Simulation summary

| compound | space group | functional | r2SCAN E_g w/ SOC [eV] |
|---|---|---|---|
| In2ZrSe3 | P21/m | r²SCAN + SOC | 0.23 |
| Al3NaRb2F12 | P21/m, #11 | r²SCAN + SOC | 8.00 |
| BiLi2RbCl6 | R-3, #148 | r²SCAN + SOC | 3.34 |
| C14H17N5OS2Zn | P-1 | r²SCAN + SOC | 2.39 |
| KBiIF3 | C2/m | r²SCAN + SOC | 2.51 |
| BaCdGa4O8 | Imm2 | r²SCAN + SOC | 3.00 |
| ScInS3 | P21/m | r²SCAN + SOC | 2.05 |
| RbBrCl4 | P-1, #2 | r²SCAN + SOC | 2.13 |